Calculated properties

PBE gives Th3P4-type Ce3S4 a mass per unit volume of 5.82 g/cm^3, an energy relative to the most stable decomposition products of 6 meV atom⁻¹, a cohesive energy per atom of 5.66 eV atom⁻¹ and an electronic DOS g(EF) of 2.71 per eV per atom. In the lab, it shows a density of 5.67 g/cm³ (x-ray) and a cohesive energy of 987.7 kcal/mol.
r2SCAN predicts that AuP2 (space group C2/c) has a mass per unit volume of 7.69 g/cm^3, an energy relative to the most stable decomposition products of 56 meV atom⁻¹, a cohesive energy per atom of 3.48 eV atom⁻¹ and an electronic DOS g(EF) of 0.39 per eV per atom.